Computed values

[PBEsol] Ir5Si (space group Cmmm): calculated density = 19.88 g/cm³, average nearest-neighbor distance = 2.665 Å, lattice parameter along the a axis = 3.837 Å, unit-cell edge length b = 11.40 Å, cell length c = 3.778 Å, average distance from the Ir site to its 12 nearest neighbors = 2.692 Å
[EAM (force field)] MoPd3 (space group No. 59): bulk modulus K = 152 GPa